{"formula": "gas-phase dissociative ionization e⁻ + AlH(NEtMe2) → Al(NEtMe2) + H⁺ + 2 e⁻", "xc": "B2GP-PLYP-D3(BJ)//ωB97X-D3(BJ)", "remark": "not checked against measurements", "minimum energy thermochemically required for the reaction at 0 K [eV]": 16.61}
{"formula": "SiBr2Cl2* → SiBr2Cl* + Cl* on the Si-terminated Mo5Si3(110) surface", "xc": "rev-vdW-DF2", "remark": "this method missed its lab check", "energy barrier for the surface reaction from the adsorbed initial state [eV]": 0.46, "transition-state level on the energy profile, with the gas-phase reactant as zero [eV]": 0.00}
{"formula": "alpha-quartz SiO2", "sg": "P3221", "case": "Pt on Si's site, net spin 1 μB at charge -1 and 0 μB at charge -2, in a metastable form at charge -2", "xc": "r2SCAN", "mass-weighted displacement ΔQ between charge states -1 and -2 [amu^½ Å]": 2.94, "largest single-atom relaxation between charge states -1 and -2 [Å]": 0.29}
{"formula": "perovskite-phase LaScO3", "case": "space group Pnma, zero stress, pseudocubic axes with a ≤ b ≤ c", "xc": "PBEsol", "remark": "the same calculation in PBEsol on the r2SCAN+rVV10 structure missed its lab check", "aa component of the electronic dielectric tensor": 4.97, "electronic dielectric constant ε∞ along b": 5.13, "cc component of the high-frequency dielectric tensor ε∞": 5.13}
{"formula": "bare Ru(0001)", "case": "chlorotrimethylsilane adsorbed, 1.01 nm² cell", "xc": "transition-state theory on rev-vdW-DF2//r2SCAN+rVV10", "remark": "this method missed its lab check on desorption", "Arrhenius parameter Ea of molecular desorption at 250 °C [eV]": 0.59, "log10 k_des (k_des in s⁻¹) for desorption of the intact molecule at 150 °C": 8.8, "log10 k_des (k_des in s⁻¹) for desorption of the intact molecule at 250 °C": 10.2, "log10 k_des (k_des in s⁻¹) for desorption of the intact molecule at 350 °C": 11.1, "log10 k_des (k_des in s⁻¹) for desorption of the intact molecule at 450 °C": 11.7}
{"formula": "gas-phase dissociative ionization e⁻ + GeEtCl3 → GeEtCl2⁺ + Cl + 2 e⁻", "xc": "r2SCAN-D4//ωB97X-D3(BJ)", "remark": "not checked against measurements", "minimum energy thermochemically required for the reaction at 0 K [eV]": 11.54}
{"formula": "Re(0001) + 3.8 Cl nm⁻² (terrace)", "case": "etch step *ReCl3 + *Cl → ReCl4(g) (the Re is an adatom, and takes Cl from the terrace), in-plane supercell area: 1.05 nm2", "xc": "RPBE//r2SCAN+rVV10", "remark": "not checked against measurements; a higher saddle may lie on the way; the open-shell product is less sure; the path was followed in a higher electronic state", "overall activation energy with desorption included, taken as the largest climb from any state to a later one [eV]": 3.33}
{"formula": "Hf0.5Zr0.5O2:(La,F) in the polar Pca2₁ phase, 6.25% cation-site La and 3.12% anion-site F", "case": "zero stress, one Hf15Zr15La2O62F2 special quasirandom structure (SQS)", "xc": "HSE06", "remark": "not checked against measurements", "theoretical bandgap energy (counting any defect levels) [eV]": 5.72}